The reaction C(CH3)3* → H* + CH2C(CH3)2(g) (β-hydride elimination; the group's β H atom goes to the Ga atom that bore the alkyl) at two bonded surface atoms (Ga-C(CH3)3 and bare As) on otherwise uncovered (110) surface of GaAs (lateral cell area of 1.35 nm²) was studied in r2SCAN+rVV10 (remark: the saddle covers only a later part of the step; the surface rearranged as it relaxed), where its TS distance between the H and Ga atoms that become bonded equals 1.62 Å, its TS bond length of the C–H bond that is cleaved equals 1.99 Å, its R(Ga-C) in the transition-state geometry, shorter of the two bonds broken equals 3.48 Å, its transition-state interatomic distance of the Ga–C bond broken in the reaction, larger of two values equals 4.10 Å and its ν_i(TS), lower bound equals 248 cm^-1.